Computed values

## PtSi [Pnma], vacancies created by randomly removing Pt atoms, Pt-site fraction 6%, overall site fraction 3.0/100
r2SCAN on PBEsol geometries results
remark: the perfect host distorts too
approximate percentage of the projected density of states at E_F on Si atoms: 24 %
approximate percentage of the projected density of states at E_F on Pt atoms: 76 %

## HfN [Fm-3m], tungsten atoms randomly occupying hafnium lattice sites, Hf-site fraction 6%, overall site fraction 2.9/100
r2SCAN on PBEsol geometries results
approximate percentage of the projected density of states at E_F on Hf atoms: 73 %
approximate percentage of the projected density of states at E_F on N atoms: 17 %
approximate percentage of the projected density of states at E_F on W atoms: 10 %

## Ru [P63/mmc], randomly placed interstitial O atoms, 12.0 per 100 lattice sites
r2SCAN on PBEsol geometries results
approximate percentage of the projected density of states at E_F on Ru atoms: 98 %
approximate percentage of the projected density of states at E_F on O atoms: 2 %

## CuAl [C2/m], vacancies created by randomly removing Al atoms, Al-site fraction 6%, overall site fraction 3.0/100
r2SCAN on PBEsol geometries results
approximate percentage of the projected density of states at E_F on Al atoms: 25 %
approximate percentage of the projected density of states at E_F on Cu atoms: 75 %

## NiAl [Pm-3m], randomly placed interstitial N atoms, 2.8 per 100 lattice sites
r2SCAN on PBEsol geometries results
approximate percentage of the projected density of states at E_F on Ni atoms: 90 %
approximate percentage of the projected density of states at E_F on Al atoms: 8 %
approximate percentage of the projected density of states at E_F on N atoms: 1 %

## Ni2Si [Pnma], antisite disorder, long-range order parameter 0.51, where 1 is ordered and 0 random
r2SCAN on PBEsol geometries results
remark: the lattice partly rebuilt itself on relaxing; a cell changed shape, which a film might not allow
approximate percentage of the projected density of states at E_F on Si atoms: 6 %
approximate percentage of the projected density of states at E_F on Ni atoms: 94 %

## Al2Y [Fd-3m], atomic site-swapping disorder, LRO parameter 0.01, ordered = 1, random = 0
r2SCAN on PBEsol geometries results
remark: the lattice partly rebuilt itself on relaxing; a cell changed shape, which a film might not allow
approximate percentage of the projected density of states at E_F on Y atoms: 80 %
approximate percentage of the projected density of states at E_F on Al atoms: 20 %

## amorphous VSi2, melt-quenched
r2SCAN on PBEsol geometries results
remark: not fully relaxed; a learned potential made the glass
rough fraction of the site-projected N(E_F) on V sites: 87 %
rough fraction of the site-projected N(E_F) on Si sites: 13 %

## TiSi [Pnma], vacancies created by randomly removing Si atoms, Si-site fraction 12%, overall site fraction 6.2/100
r2SCAN on PBEsol geometries results
approximate percentage of the projected density of states at E_F on Ti atoms: 97 %
approximate percentage of the projected density of states at E_F on Si atoms: 3 %

## Al3Sc [Pm-3m], aluminum atoms randomly occupying scandium lattice sites, Sc-site fraction 48%, overall site fraction 12.0/100
r2SCAN on PBEsol geometries results
approximate percentage of the projected density of states at E_F on Sc atoms: 49 %
approximate percentage of the projected density of states at E_F on Al atoms: 51 %

## Ta [Im-3m], randomly distributed H interstitials, defect-to-lattice-site ratio 6.0:100
r2SCAN on PBEsol geometries results
approximate percentage of the projected density of states at E_F on Ta atoms: 100 %
approximate percentage of the projected density of states at E_F on H atoms: 0.0 %

## Co [P63/mmc], silicon atoms randomly occupying cobalt lattice sites, 3.1 for every 100 sites of the host lattice, starting from ferromagnetic order
DFT (PBEsol) results
approximate percentage of the projected density of states at E_F on Co atoms: 100 %
approximate percentage of the projected density of states at E_F on Si atoms: 0.0 %